First-principles data

| Compound | Case | Theory | Remark | Result |
|---|---|---|---|---|
| isolated slab with 6 metal-atom layers built from bulk antipolar Pbca HfO2 in the (100) orientation | 1 O removed from each face of the 26 Å² slab cell with 2 Cl added for each one, indexed using cell edges of 10.0, 5.2 and 5.0 Å | LDA on r²SCAN+rVV10 geometries | not checked against measurements | E_surf (mean of both faces, relative to the crystal and free HCl and H2O at 0 K) 1.12 J/m2; E_rel w.r.t. bulk monoclinic P21/c, HCl(g) and H2O(g) at 0 K 336.8 meV per cation; bulk energy of the parent phase with respect to monoclinic P21/c bulk 28.9 meV per cation; oxygen-to-chlorine substitution energy of the bare film per O replaced by 2 Cl (reactant HCl, byproduct H2O, negative if favorable) -1.711 eV; size of the vacuum-level shift from one face to the other 0.00 eV |
| a free-standing (100) film of 5 cation layers cut from non-polar orthorhombic (Pbcn) Hf0.5Zr0.5O2 | indexed on a 4.9 × 5.7 × 5.2 Å cell, Hf and Zr in alternate planes, bare | PBEsol on r²SCAN+rVV10 geometries | not checked against measurements | E_surf (mean of both faces) 1.86 J/m2; relative energy with the bulk monoclinic (P21/c) phase set to zero 834.3 meV per cation; bulk energy of the parent phase with respect to monoclinic P21/c bulk 146.2 meV per cation; size of the vacuum-level shift from one face to the other 0.00 eV |
| freestanding ZrO2 membrane with (010) faces and 6 cation layers, derived from the polar oIII polymorph (Pca2_1) | polar axis: c, surface substitution: O by NH, 1 per face, cell area: 27 Å² | LDA on r²SCAN+rVV10 geometries | not checked against measurements | E_surf (mean of both faces, relative to the crystal and free NH3 and H2O at 0 K) 2.79 J/m2; E_rel w.r.t. bulk monoclinic P21/c, NH3(g) and H2O(g) at 0 K 819.2 meV per cation; bulk energy of the parent phase with respect to monoclinic P21/c bulk 40.1 meV per cation; ΔE per O → NH substitution vs. the bare slab (NH3 in, H2O out, negative if favorable) 1.446 eV |